Computed values

| Crystal | Symmetry | System | Method | Result |
|---|---|---|---|---|
| GeTh2 | I4/mcm | (1 0 1) surface, 9.3 Å thick film | PBEsol | work function 3.14 eV |
| CaBe2Ge2-type Ir2LaSi2 | - | - | SOGGA | density of states within about 0.4 eV of the Fermi level 0.553 states/eV per atom |
| Ga3AlN2As2 | P3m1 | Te substituting for As (next to 4 Ga), 12.5% Te | PBEsol | density of states within about 0.4 eV of the Fermi level 0.152 states/eV per atom |
| CuLuSe3Sr | Cmcm | - | HISS | theoretical band gap 2.33 eV |
| Al5LaNi2 | Immm | - | PBEsol | density of states within about 0.2 eV of the Fermi level 0.341 states/eV per atom |
| Fe3Al2B2 | Cmmm | (110) surface, 11.4 Å film | SevenNet-l3i5 (machine-learned potential) | surface energy 2.75 J/m2 |
| Ti2Rh | I4/mmm | Ru substituting for Rh, 1 in 9 | r2SCAN | lattice constant a 3.054 Å; lattice constant c 9.777 Å; mean distance from the doped site to its 8 nearest neighbours 2.658 Å; change in volume per atom -0.042 % |
| BiS3SbSe2Sn2 | Cm | - | r2SCAN | formation energy -0.34 eV/atom |